Calculated properties

rutile tin dioxide, (110) face, d_slab = 16.8 Å by LDA => E_vac − E_CBM 7.03 eV [expt.: SnO2 (P42/mnm): electron affinity = 4.8 eV]
Bi2Sb2SeTe5 (space group C2/m), ultrathin sheet, 1-layer by r2SCAN+rVV10 => E_vac − E_CBM 4.30 eV